Computed values

According to r2SCAN, a Si dangling bond back-bonded to three Si atoms near the interface of a Si(001)/SiO2/Hf0.5Zr0.5O2 stack (0.7 Å into the silicon from its lower (001) interface with SiO2 (interface 4)) (remark: one site in one model; the same calculation in HSE06 failed its lab check) has a transition level above valence band of Si (0/-1) of 0.53 eV. According to HSE06, a missing Si atom close to the HfO2/Si(001) heterointerface (1.7 Å into the silicon beneath its HfO2-covered top (001) surface (interface 1), position bonded to 4 Si) (remark: one site in one model; a metastable level; not converged with the cell's size; this method missed its lab check) has a transition level above valence band of Si (0/-1) of 0.66 eV, a transition level below conduction band of Si (0/-1) of 0.47 eV, a transition level above valence band of amorphous HfO2 (0/-1) of 2.85 eV and a transition level below conduction band of amorphous HfO2 (0/-1) of 2.70 eV. According to TASK, interstitial H near the interface of Si3N4 on Si(001) (2.1 Å into the Si from interface 1, bonded to 1 Si at charge +1, bonded to 1 Si at charge -1) (remark: one site in one model; one charge is only metastable; the same calculation in HSE06 missed its lab check) has a transition level above valence band of Si (0/-1) of 1.20 eV. According to TASK, an O vacancy near the interface of SiO2 on Si(111) (2.5 Å into the amorphous SiO2 from interface 2, at a site bonded to 2 Si) (remark: one site in one model; one charge is only metastable; the same calculation in HSE06 missed its lab check) has a transition level above valence band of Si (+2/0) of -1.32 eV. According to TASK, an interstitial H atom near the interface of a Si4O5N2 layer on Si(001) (depth 2.4 Å in Si (interface 1), bonded to 2 Si in charge state +1 and to 1 Si in charge state -1) (remark: one site in one model; a metastable level in HSE06; its depth differs with its charge; the same calculation in HSE06 missed its lab check) has a transition level above valence band of Si (+1/0) of 0.82 eV and a transition level above valence band of Si (0/-1) of 0.43 eV. At the TASK level, V_O near the interfaces of a HfO2/SiO2 bilayer on Si(001) (0.1 Å into the amorphous HfO2 from interface 2, the first interface of SiO2 with HfO2, at a site bonded to 2 Hf + 1 Si) (remark: one site in one model; the glass itself may hold the carrier; a nearby site is lower; a lower state of another sort isn't counted; the defect moves or rebonds away from this site; includes a wider rearrangement of the stack; not converged with the cell's size; a lower structure may be missing; the same calculation in HSE06 missed its lab check) shows a transition level above valence band of Si (+2/0) of 0.74 eV. At the HISS level, an O vacancy near the interface of Al2O3 on Si(001) (5.4 Å into the amorphous Al2O3 from interface 1, the upper (001) face of Si against Al2O3, at a site bonded to 4 Al) (remark: one site in one model; one charge is only metastable; not converged with the cell's size; a lower structure may be missing; the same calculation in HSE06 missed its lab check) shows a transition level above valence band of Si (+2/+1) of 2.48 eV and a transition level above valence band of Si (+2/0) of 1.86 eV.